First-principles data

- BuSH adsorbed on α-cristobalite SiO2(101) with 4.9 single silanols per nm², molecular adsorption, coverage 0.61 nm⁻²: r2SCAN+rVV10 minimum H-bond length, surface O-H···S (H···acceptor distance) 2.48 Å, largest change in S-C bond length on adsorption 0.010 Å